DFT results

We ran HSE06 on r2SCAN geometries on an In atom (neighbours O at 2.05, 2.09, 2.17, 2.22 and 2.23 Å; nearest metal Ga at 3.08 Å; 4.29 Å from the defect) at an O vacancy (charge +1; the missing O was bonded to 2 Ga and 1 Zn; nearest metals Ga at 1.8 Å, Ga at 1.8 Å, Zn at 2.7 Å, Ga at 3.5 Å and Zn at 3.5 Å) in a-InGaZnO (In:Ga:Zn = 2:3:1) (remark: a learned potential made the glass; this form is never the stable one in HSE06) and found that its l = 0 component of the spin population in the atom's PAW augmentation sphere is -0.001 electrons, its atomic p spin population (PAW sphere) is -0.001 electrons and its n_d↑ − n_d↓ in the atom's PAW sphere is 0.000 electrons.
We ran LAK on r2SCAN geometries on an In atom (neighbours O at 2.13, 2.16, 2.17, 2.23, 2.26 and 2.36 Å; nearest metal Zn at 3.14 Å; 3.94 Å from the defect) at an O vacancy (charge +1; the missing O was bonded to 2 Ga and 1 Zn; nearest metals Ga at 1.7 Å, Ga at 1.8 Å, Zn at 2.0 Å, In at 3.7 Å and Zn at 3.8 Å) in non-crystalline InGaZnO₄ (remark: a learned potential made the glass; this form is never the stable one in HSE06) and found that its l = 0 component of the spin population in the atom's PAW augmentation sphere is 0.009 electrons, its atomic p spin population (PAW sphere) is 0.007 electrons and its n_d↑ − n_d↓ in the atom's PAW sphere is 0.003 electrons.
When an O atom (neighbours Ga at 1.86 Å (which has 4 O), Ga at 1.92 Å (3 O), Ga at 1.92 Å (4 O); 2.67 Å from the defect) at an O vacancy (charge +1; the missing O was bonded to 1 In and 2 Ga; nearest metals In at 1.4 Å, Ga at 1.8 Å, Ga at 3.2 Å, Ga at 3.3 Å and Ga at 3.4 Å) in a-InGaZnO (In:Ga:Zn = 1:4:1) is calculated with r2SCAN meta-GGA (remark: a learned potential made the glass; this form is never the stable one in HSE06), the l = 0 component of the spin population in the atom's PAW augmentation sphere is 0.006 electrons and the atomic p spin population (PAW sphere) is 0.055 electrons.
When an O atom (neighbours Ga at 1.80 Å (which has 3 O), Ga at 1.80 Å (4 O); 2.93 Å from the defect) at an O vacancy (charge +1; the missing O was bonded to 3 Ga; nearest metals Ga at 1.8 Å, Ga at 1.8 Å, Ga at 2.4 Å, Ga at 3.3 Å and Zn at 3.4 Å) in amorphous In-Ga-Zn oxide (In:Ga:Zn = 1:2:1) is calculated with LAK on r2SCAN geometries (remark: a learned potential made the glass; this form is never the stable one in HSE06), the l = 0 component of the spin population in the atom's PAW augmentation sphere is 0.006 electrons and the atomic p spin population (PAW sphere) is 0.105 electrons.
We ran r2SCAN meta-GGA on a Ga atom (neighbours O at 1.83, 1.90, 2.01, 2.03 and 2.07 Å; nearest metal Ga at 2.98 Å; 2.09 Å from the defect) at an O vacancy (charge +1; the missing O was bonded to 1 In and 3 Ga; nearest metals Ga at 2.1 Å, In at 2.1 Å, Ga at 2.2 Å, Ga at 2.4 Å and Ga at 3.2 Å) in amorphous indium gallium oxide with an atomic In:Ga ratio of 1:2 (remark: a learned potential made the glass; it may ionize in a larger cell; this form is never the stable one in HSE06) and found that its l = 0 component of the spin population in the atom's PAW augmentation sphere is 0.008 electrons, its atomic p spin population (PAW sphere) is 0.006 electrons and its n_d↑ − n_d↓ in the atom's PAW sphere is 0.001 electrons.
We ran LAK on r2SCAN geometries on a Ga atom (neighbours O at 1.88, 1.90, 1.95 and 2.08 Å; H at 1.59 Å; nearest metal Ga at 2.94 Å; 1.59 Å from the defect) at an O vacancy holding one H (charge 0; as H on metal; the missing O was bonded to 3 Ga; nearest metals Ga at 1.7 Å, Ga at 1.9 Å, Ga at 2.1 Å, Ga at 2.8 Å and Ga at 3.1 Å) in non-crystalline Ga₂O₃ (remark: a learned potential made the glass; this form is never the stable one in HSE06) and found that its l = 0 component of the spin population in the atom's PAW augmentation sphere is 0.007 electrons, its atomic p spin population (PAW sphere) is 0.007 electrons and its n_d↑ − n_d↓ in the atom's PAW sphere is 0.002 electrons.
When an In atom (neighbours O at 2.08, 2.11, 2.12, 2.13 and 2.19 Å; nearest metal Ga at 3.07 Å; 4.79 Å from the defect) at an O vacancy (charge +1; the missing O was bonded to 2 In and 1 Ga; nearest metals Ga at 1.6 Å, In at 2.0 Å, Zn at 3.2 Å, Zn at 3.3 Å and In at 3.3 Å) in a-InGaZnO (In:Ga:Zn = 5:1:6) is calculated with r2SCAN meta-GGA (remark: a learned potential made the glass; this form is never the stable one in HSE06), the l = 0 component of the spin population in the atom's PAW augmentation sphere is 0.001 electrons, the atomic p spin population (PAW sphere) is 0.001 electrons and the n_d↑ − n_d↓ in the atom's PAW sphere is 0.001 electrons.
When a Ga atom (neighbours O at 1.91, 1.91, 1.95, 1.98 and 2.04 Å; H at 1.91 Å; nearest metal Ga at 2.79 Å; 1.91 Å from the defect) at interstitial H (charge 0; as H on metal; nearest metals Zn at 1.7 Å, Ga at 1.9 Å, Ga at 2.6 Å, Zn at 2.8 Å and Ga at 3.4 Å) in amorphous Ga-Zn oxide (Ga:Zn = 2:1) is calculated with LAK on r2SCAN geometries (remark: a learned potential made the glass; the structure isn't a minimum in HSE06; this form is never the stable one in HSE06), the l = 0 component of the spin population in the atom's PAW augmentation sphere is -0.006 electrons, the atomic p spin population (PAW sphere) is 0.000 electrons and the n_d↑ − n_d↓ in the atom's PAW sphere is 0.018 electrons.
We ran HSE06 on r2SCAN geometries on an In atom (neighbours O at 2.10, 2.13, 2.18, 2.18 and 2.21 Å; nearest metal Ga at 3.00 Å; 2.24 Å from the defect) at an O vacancy (charge +1; the missing O was bonded to 4 In; nearest metals In at 2.1 Å, In at 2.2 Å, In at 2.6 Å, In at 2.6 Å and In at 3.7 Å) in a-InGaZnO (In:Ga:Zn = 3:1:1) (remark: a learned potential made the glass; it may ionize in a larger cell; this form is never the stable one in HSE06) and found that its l = 0 component of the spin population in the atom's PAW augmentation sphere is 0.032 electrons, its atomic p spin population (PAW sphere) is 0.020 electrons and its n_d↑ − n_d↓ in the atom's PAW sphere is 0.006 electrons.
When a Zn atom (neighbours O at 1.90, 1.93, 1.99 and 2.17 Å; nearest metal Zn at 3.04 Å; 4.34 Å from the defect) at an O vacancy (charge +1; the missing O was bonded to 2 Ga and 1 Zn; nearest metals Ga at 1.8 Å, Zn at 2.2 Å, Ga at 2.3 Å, Zn at 3.1 Å and Ga at 3.1 Å) in a-InGaZnO (In:Ga:Zn = 1:3:6) is calculated with HSE06 on r2SCAN geometries (remark: a learned potential made the glass; it may ionize in a larger cell; this form is never the stable one in HSE06), the l = 0 component of the spin population in the atom's PAW augmentation sphere is 0.003 electrons, the atomic p spin population (PAW sphere) is 0.002 electrons and the n_d↑ − n_d↓ in the atom's PAW sphere is 0.001 electrons.
We ran LAK on r2SCAN geometries on a Zn atom (neighbours O at 1.88, 1.99 and 2.38 Å; nearest metal Ga at 3.11 Å; 1.89 Å from the defect) with the most spin in its sphere at an O vacancy (charge +1; the missing O was bonded to 1 Ga and 3 Zn; nearest metals Zn at 1.9 Å, Zn at 2.0 Å, Zn at 2.1 Å, Ga at 2.1 Å and Ga at 3.2 Å) in amorphous gallium zinc oxide with an atomic Ga:Zn ratio of 1:1 (remark: a learned potential made the glass; this form is never the stable one in HSE06) and found that its l = 0 component of the spin population in the atom's PAW augmentation sphere is 0.085 electrons, its atomic p spin population (PAW sphere) is 0.054 electrons and its n_d↑ − n_d↓ in the atom's PAW sphere is 0.001 electrons.
We ran r2SCAN meta-GGA on an O atom (neighbours Ga at 1.85 Å (which has 4 O), Ga at 1.90 Å (3 O), Ga at 1.96 Å (5 O); 3.2 Å from the defect) at an O vacancy holding one H (charge 0; as H on metal; the missing O was bonded to 1 In and 3 Ga; nearest metals Ga at 1.9 Å, Ga at 2.1 Å, In at 2.3 Å, Ga at 2.3 Å and In at 3.5 Å) in amorphous indium gallium oxide with an atomic In:Ga ratio of 1:5 (remark: a learned potential made the glass; it may ionize in a larger cell; this form is never the stable one in HSE06) and found that its l = 0 component of the spin population in the atom's PAW augmentation sphere is 0.012 electrons and its atomic p spin population (PAW sphere) is 0.042 electrons.
We ran LAK on r2SCAN geometries on a Ga atom (neighbours O at 1.81, 1.88 and 1.90 Å; nearest metal Zn at 3.14 Å; 1.75 Å from the defect) with the most spin in its sphere at an O vacancy (charge +1; the missing O was bonded to 1 In and 2 Ga; nearest metals Ga at 1.8 Å, In at 2.0 Å, Ga at 2.2 Å, Zn at 3.4 Å and In at 3.6 Å) in amorphous In-Ga-Zn oxide (In:Ga:Zn = 2:1:1) (remark: a learned potential made the glass; this form is never the stable one in HSE06) and found that its l = 0 component of the spin population in the atom's PAW augmentation sphere is 0.093 electrons, its atomic p spin population (PAW sphere) is 0.104 electrons and its n_d↑ − n_d↓ in the atom's PAW sphere is 0.004 electrons.
We ran HSE06 on r2SCAN geometries on an O atom (neighbours In at 2.16 Å (which has 5 O), In at 2.17 Å (4 O), In at 2.25 Å (6 O), In at 2.33 Å (6 O); 2.86 Å from the defect) at an O vacancy (charge +1; the missing O was bonded to 3 In and 1 Zn; nearest metals Zn at 2.0 Å, In at 2.1 Å, In at 2.5 Å, In at 3.0 Å and Zn at 3.6 Å) in a-InGaZnO (In:Ga:Zn = 4:2:3) (remark: a learned potential made the glass; it may ionize in a larger cell; this form is never the stable one in HSE06) and found that its l = 0 component of the spin population in the atom's PAW augmentation sphere is 0.012 electrons and its atomic p spin population (PAW sphere) is 0.058 electrons.
When a Ga atom (neighbours O at 1.83, 1.84 and 1.90 Å; nearest metal Zn at 2.72 Å; 1.83 Å from the defect) with the most spin in its sphere at an O vacancy (charge +1; the missing O was bonded to 1 Ga and 3 Zn; nearest metals Ga at 1.8 Å, Zn at 2.3 Å, Zn at 2.3 Å, Zn at 2.4 Å and Zn at 3.5 Å) in amorphous gallium zinc oxide with an atomic Ga:Zn ratio of 1:5 is calculated with HSE06 on r2SCAN geometries (remark: a learned potential made the glass; this form is never the stable one in HSE06), the l = 0 component of the spin population in the atom's PAW augmentation sphere is 0.091 electrons, the atomic p spin population (PAW sphere) is 0.103 electrons and the n_d↑ − n_d↓ in the atom's PAW sphere is 0.010 electrons.
We ran HSE06 on r2SCAN geometries on an H atom (neighbours Zn at 1.79 Å (which has 4 O), In at 1.96 Å (5 O); nearest O at 2.33 and 2.41 Å) with the most spin in its sphere at interstitial H (charge 0; as H on metal; nearest metals Zn at 1.8 Å, In at 2.0 Å, In at 2.7 Å, Zn at 2.9 Å and Zn at 3.6 Å) in a-InGaZnO (In:Ga:Zn = 5:1:3) (remark: a learned potential made the glass; the structure isn't a minimum in HSE06; this form is never the stable one in HSE06) and found that its l = 0 component of the spin population in the atom's PAW augmentation sphere is 0.215 electrons.